Simulation summary

tetragonal InAlBi2 (I-42d, No. 122), Zn_In, 1-in-8 replacement / DFT (PBEsol) / ΔE_sub: 0.35 eV
Heusler LiNi2Ge (Fm-3m), Au substituting for Ni, 1 in 16 / MACE-MPA-0 (machine-learned potential) / ΔE_sub: 0.72 eV
La2Cu4AlSn3 (C222), In substituting for Sn (4-fold site), 1 in 9 / optB88-vdW (remark: doubtful: it includes the strain energy of another functional's geometry) / ΔE_sub: 0.24 eV
orthorhombic Sc2SbSe (Pnma, No. 62), Sn_Sb, 1-in-8 replacement / r2SCAN+SOC (remark: doubtful: it includes the strain energy of another functional's geometry) / ΔE_sub: 0.84 eV
monoclinic Mg2Cd4S3Se3 (P2/m, No. 10), As_Se (next to 2 Cd and 4 Mg), 1-in-6 replacement / DFT (PBEsol) / ΔE_sub: 2.13 eV
Ba2In2O5 (C2/m), Pb substituting for In, 1 in 8 / DFT-LDA (remark: doubtful: it includes the strain energy of another functional's geometry) / ΔE_sub: 1.96 eV
cubic ScPdNiGa (F-43m, No. 216), Hf_Sc, 1-in-8 replacement / HSE06 hybrid DFT / ΔE_sub: 0.38 eV
Hf2Ni12P7 (P-6), W substituting for Hf (18-fold site), 1 in 4 / r2SCAN+SOC (remark: doubtful: it includes the strain energy of another functional's geometry) / ΔE_sub: 3.56 eV
monoclinic Sc2Ag3Ga2 (C2/m, No. 12), Zn_Ga, 1-in-8 replacement / r2SCAN+SOC (remark: doubtful: it includes the strain energy of another functional's geometry) / ΔE_sub: 0.32 eV
trigonal In2Al4As5Sb (P3m1, No. 156), Ga_Al (site 2 of 4), 1-in-16 replacement / MACE-MPA-0 (machine-learned potential) / ΔE_sub: 0.25 eV
BeZn3Te4 (P-43m), Cd substituting for Zn, 1 in 12 / HSE06 hybrid DFT (remark: doubtful: it includes the strain energy of another functional's geometry) / ΔE_sub: 0.17 eV
tetragonal ScPt2Si2 (P4/nmm, No. 129), Sn_Si (4-fold site), 1-in-16 replacement / r2SCAN+rVV10 / ΔE_sub: 1.13 eV
TiGeO4 (P21212), Ga substituting for Ge, 1 in 8 / r2SCAN meta-GGA / ΔE_sub: 1.34 eV
CrWN2 (Cm), Al substituting for Cr, 1 in 8 / DFT (PBEsol) / ΔE_sub: -0.78 eV
K5CoSeO2 (P4/mmm), As substituting for Se, 1 in 4 / DFT (PBEsol) / ΔE_sub: 2.39 eV
antiperovskite Sr3SnO, Te_Sn, 1-in-8 replacement / TM (remark: doubtful: it includes the strain energy of another functional's geometry) / ΔE_sub: -0.41 eV
trigonal Mg3Ir2ZnSi2 (P3m1, No. 156), Cd_Mg (next to 4 Ir, 4 Mg and 3 Si), 1-in-12 replacement / PET-OMat-S (machine-learned potential) / ΔE_sub: 0.59 eV
orthorhombic CaTi2O4 (Cmcm, No. 63), Cl_O (next to 2 Ca and 3 Ti), 1-in-24 replacement / DFT (PBEsol) / ΔE_sub: 4.61 eV
hexagonal Co2Al5 (P63/mmc, No. 194), Pt_Co (12-fold site), 1-in-8 replacement / DFT-LDA (remark: doubtful: it includes the strain energy of another functional's geometry) / ΔE_sub: -0.75 eV
montroydite (HgO) (Pnma, No. 62), Ge_Hg, 1-in-16 replacement / HSE06 hybrid DFT (remark: doubtful: it includes the strain energy of another functional's geometry) / ΔE_sub: -1.66 eV
Co2AlSi2 (P-3m1), Tl substituting for Al, 1 in 6 / r2SCAN meta-GGA / ΔE_sub: 3.68 eV
TiTaNbMo6 (Fmm2), Zr substituting for Nb, 1 in 4 / PET-MAD-S 1.6 (machine-learned potential) / ΔE_sub: 0.49 eV
tetragonal BeZnGe2N4 (I-4, No. 82), Sn_Ge (site 2 of 2), 1-in-10 replacement / DFT (PBEsol) / ΔE_sub: 1.13 eV
tetragonal Ta2Co (I4/mcm, No. 140), Mo_Co, 1-in-8 replacement / OFR2 (remark: doubtful: it includes the strain energy of another functional's geometry) / ΔE_sub: 2.19 eV
monoclinic In3Ga5Se6S2 (Pm, No. 6), Zn_Ga (site 4 of 5), 1-in-10 replacement / r2SCAN+D3(BJ)-ATM / ΔE_sub: 0.63 eV
1T-PdTe2, N_Te, 1-in-18 replacement / HSE06 hybrid DFT / ΔE_sub: 4.86 eV
C11b Cr2Al (I4/mmm), Ti substituting for Cr, 1 in 18 / OFR2 (remark: doubtful: it includes the strain energy of another functional's geometry) / ΔE_sub: 0.17 eV
D022 VAl3 (I4/mmm, No. 139), Be_Al (site 2 of 2), 1-in-27 replacement / MS1 (remark: doubtful: it includes the strain energy of another functional's geometry) / ΔE_sub: 0.62 eV
rhombohedral Sc2ZrN2 (R-3m, No. 166), In_Sc, 1-in-14 replacement / HSE06 hybrid DFT / ΔE_sub: 1.94 eV
orthorhombic Sr2Pd3InGe4 (C222, No. 21), Al_Ge (site 2 of 3), 1-in-12 replacement / HSE06 hybrid DFT / ΔE_sub: -0.47 eV
AgS2 (Cc), As substituting for S (site 4 of 4), 1 in 24 / DFT (PBEsol) / ΔE_sub: 1.05 eV
tetragonal TaIr2Cu (I4/mmm, No. 139), Ru_Ir, 1-in-16 replacement / DFT (PBEsol) / ΔE_sub: 0.80 eV